Computed values

The (11-20) facet of Sn3SrTi in No. 194 (3.5 Å thin film) was studied in SevenNet-l3i5 (machine-learned potential), where its γ_surf equals 0.79 J/m2.
Ba2CaO12PbTi4 in No. 42 was studied in evGW0@r²SCAN, where its calculated energy band gap equals 4.48 eV.
Within PBEsol, the neutral point defect V_Ti in Al9TaTi2 in No. 69 (36-atom host supercell, chemical potentials taken from the elemental phases) is found to have an energy of formation of 2.39 eV.
The neutral point defect v_V in GeO4V in No. 82 (calculated in a cell of 30 atoms) was studied in PBEsol, where its DOS within ~0.4 eV of E_F equals 0.047 states/eV per atom, its net magnetic moment of the simulation cell (spin only) equals 0.000 μB and its largest on-site spin moment equals 0.000 μB.
The point defect Br_Se in CSc5Se4 in No. 87 (1 out of 12) was studied in HSE03, where its DOS within ~0.4 eV of E_F equals 0.424 states/eV per atom.
The point defect Sn_Ta (16-fold site) in Co7Nb3Ta3 in No. 160 (1 out of 12) was studied in r²SCAN-L (remark: doubtful: it includes the strain energy of another functional's geometry), where its substitutional energy equals 0.34 eV.
The (001) surface of β-PbO2 in P42/mnm (5.1 Å film) was studied in optPBE-vdW, where its calculated energy band gap equals 0.24 eV. Measurements on bulk PbO2 (β, P42/mnm) find an optical gap of 1.7 eV.
Within PBEsol, FeCuO in P4/nmm (remark: not the ground state) is found to have a lattice constant a of 2.706 angstrom, a c-axis lattice parameter of 8.390 angstrom, a mass per unit volume of 7.319 g/cm^3, a nearest-neighbor distance averaged over all atoms of 2.105 angstrom and a minimum interatomic distance of 1.973 angstrom.
The neutral point defect Li_i in Cd2O7P2 in No. 2 (44-atom host supercell, chemical potentials taken from the elemental phases) was studied in LDA (remark: doubtful: it includes the strain energy of another functional's geometry), where its energy of formation equals -0.98 eV.
FePt4 in No. 87 was studied in r2SCAN, where its E_f equals -0.19 eV atom⁻¹.
The (100) facet of CoNi in No. 62 (8.5 Å thin film) was studied in HSE03, where its DOS within ~0.2 eV of E_F equals 0.357 states/eV per atom, its DOS spin polarization near E_F equals -26.63 % and its largest on-site spin moment equals 2.229 μB.
Ge3Mo2Nb4Si in No. 38 was studied in PBEsol, where its E_f equals -0.43 eV atom⁻¹.